First-principles data

Q: What does r2SCAN ΔSCF on r2SCAN+rVV10 geometries give for an N atom (in NH; bonded to H, and to O and Si of the surface) of reacted NH (turned into H2NO (with OH from the slab, on Si)) on OH-terminated α-quartz SiO2(0001) with 9.7 OH nm⁻² as geminal silanols (areal coverage of 0.70 per square nanometer) (remark: not checked against measurements; other products may be lower)?
A: The core-level N 1s binding-energy shift (relative to N bonded to 3 H in gaseous NH3) is 0.22 eV, the initial-state part of the N 1s shift (relative to N bonded to 3 H in gaseous NH3) is 2.16 eV and the final-state (screening) part of the N 1s shift (relative to N bonded to 3 H in gaseous NH3) is -1.94 eV.

Q: What does PBEsol ΔSCF on r2SCAN+rVV10 geometries give for an N atom (bonded to H and 2 C, and to Al of the surface) of intact adsorbed HNEtMe on OH-terminated amorphous Al2O3 (7.2 OH nm⁻²) (areal coverage of 0.90 per square nanometer) (remark: not checked against measurements; one small patch, and a learned potential made the glass; the surface is metastable, as it has a lower form)?
A: The core-level N 1s binding-energy shift (relative to N bonded to H and 2 C in gaseous HNEtMe) is 0.88 eV.

Q: What does HSE06 ΔSCF on r2SCAN+rVV10 geometries give for an N atom (bonded to 3 C; one of 2 alike) of intact adsorbed 1,3-dimethylimidazol-2-ylidene on Si(100)-(2×1) with the dangling bond of every dimer atom saturated by one Cl (areal coverage of 0.85 per square nanometer) (remark: not checked against measurements; a bond of the surface opens; less sure, as electrons probably drifted into a level that the hole pulls down)?
A: The core-level N 1s binding-energy shift (relative to N bonded to 3 C in gaseous IMe) is 1.08 eV.

Task: estimate the HSE06 ΔSCF on r2SCAN geometries result for a P substitutional on N (PN) in β-trisilicon tetranitride (P63/m, #176) (charge 0, on the N site with 3 Si at 1.73 to 1.74 Å, atom: N with 3 Si at 1.75 Å, 4.8 Å from the defect) (remark: such values missed their lab check).
Answer: core-level N 1s binding-energy shift (relative to the same site in the perfect crystal) 0.19 eV and core-level N 1s binding-energy shift (relative to the mean over N's sites in the perfect crystal) 0.30 eV